{"formula": "Hg₄S₂SeTe", "sg": "Cm, #8", "xc": "r²SCAN", "B0 [GPa]": 46}
{"formula": "Cu₂GeS₃SeSr", "sg": "P1, #1", "xc": "PET-OMat-S+D3(BJ) (machine-learned potential)", "B0 [GPa]": 45}
{"formula": "C₄MoSi₃", "sg": "Cm, #8", "xc": "MACE-MPA-0 (machine-learned potential)", "B0 [GPa]": 177}
{"formula": "Ir-Zn compound Ir₃Zn", "sg": "P4/mmm, #123", "xc": "PBEsol", "B0 [GPa]": 284}